Calculated properties

Within a mean-field microkinetic model on optB88-vdW//rev-vdW-DF2 (worse than guessing on published processes), thermal ALD of Cu on Cu(111) from Cu(hfac)2, then SiH(CH3)3 (doses: 10 Pa for 2 s then 100 Pa for 10 s, with 5 s purges, hfac: hexafluoroacetylacetonate) (remark: this model missed its lab check; the precursor already loosens a ligand as it lands; the model has no sink for the precursor's carbon, so any that stays limits growth) is found to have an ALD window lower temperature limit, 50–400 °C scan of 50 °C.
plasma-free ALD of Rh on Rh(211) with (ethylcyclopentadienyl)(1,3-cyclohexadiene)Rh(I) dosed first and N$_{2}$H$_{4}$ second (doses: 10 Pa for 2 s then 100 Pa for 10 s, with 5 s purges, chd: 1,3-cyclohexadiene) was studied in a mean-field microkinetic model on r2SCAN+rVV10//rev-vdW-DF2 (worse than guessing on published processes) (remark: this model missed its lab check; every site acts as a step edge in the model; the precursor already loosens a ligand as it lands; the model has no sink for the precursor's carbon, so any that stays limits growth; the slab's lower magnetic state isn't used), where its ALD window lower temperature limit, 50–400 °C scan equals 375 °C.
thermal ALD of MoSi$_{2}$ on Mo/Si-terminated tetragonal MoSi$_{2}$(110) from MoCl$_{4}$, then Si$_{3}$H$_{8}$ (doses: 10 Pa for 2 s then 100 Pa for 10 s, with 5 s purges) was studied in a mean-field microkinetic model on RPBE//rev-vdW-DF2 (worse than guessing on published processes) (remark: this model missed its lab check; a dose's limit may be the assumed depth at some temperatures), where its ALD window lower temperature limit, 50–400 °C scan equals 150 °C and its top of the ALD temperature window over a 50 to 400 °C sweep equals 400 °C.
Within a mean-field microkinetic model on optB88-vdW//rev-vdW-DF2 (worse than guessing on published processes), thermal ALD of Ru on Ru(10-11) from alternating pulses of (EtCp)2Ru and H$_{2}$O (doses: 10 Pa for 2 s then 100 Pa for 10 s, with 5 s purges) (remark: this model missed its lab check; the model has no sink for the precursor's carbon, so any that stays limits growth) is found to have an ALD window lower temperature limit, 50–400 °C scan of 225 °C.
thermal Ni ALD on Ni(111) with CpNi(allyl) dosed before HCOOH (doses: 10 Pa for 2 s then 100 Pa for 10 s, with 5 s purges) was studied in a mean-field microkinetic model on rev-vdW-DF2 (worse than guessing on published processes) (remark: this model missed its lab check; may miss an oxide, with no Hubbard U; the model has no sink for the precursor's carbon, so any that stays limits growth; rests on which adsorbates are assumed to crowd each other; the precursor may go on decomposing, so the real window may end far lower; the film may be impure), where its ALD window lower temperature limit, 50–400 °C scan equals 350 °C.
thermally activated ALD of Ir on the (211) face of iridium by dosing Ir(EtCp)(1,5-COD) and then NH$_{3}$ (doses: 10 Pa for 2 s then 100 Pa for 10 s, with 5 s purges, cod: 1,5-cyclooctadiene) was studied in a mean-field microkinetic model on RPBE//rev-vdW-DF2 (worse than guessing on published processes) (remark: this model missed its lab check; every site acts as a step edge in the model; the precursor already loosens a ligand as it lands; the model has no sink for the precursor's carbon, so any that stays limits growth), where its ALD window lower temperature limit, 50–400 °C scan equals 375 °C.
Within a mean-field microkinetic model on r2SCAN+rVV10//rev-vdW-DF2 (worse than guessing on published processes), thermal ALD of TaN on N-terminated ε-TaN(10-11) from Ta(CH3)3Cl2, then NH3, then H2 (doses: 10 Pa for 2 s then 100 Pa for 10 s then 100 Pa for 10 s, with 5 s purges) (remark: this model missed its lab check; the model lacks some of a nitride's states, so a lack of growth may be false; growth from the precursor alone may be false; the model has no sink for the precursor's carbon, so any that stays limits growth; a dose's limit may be the assumed depth at some temperatures; near this end, the deposit is partly or wholly a higher nitride) is found to have an ALD window lower temperature limit, 50–400 °C scan of 325 °C.